First-principles data

With GGA-PBEsol, we obtain for cubic perovskite RbPdF₃ a high-frequency relative permittivity of 23.26, a frequency of the lowest Γ-point optical mode of 80 cm-1 and a highest Γ-point phonon frequency including LO–TO splitting of 450 cm-1. Calculations on La₂(CN₂)₃ (space group C2/m) with r2SCAN meta-GGA yield a high-frequency relative permittivity of 4.20, a frequency of the lowest Γ-point optical mode of 77 cm-1 and a highest Γ-point phonon frequency including LO–TO splitting of 2223 cm-1.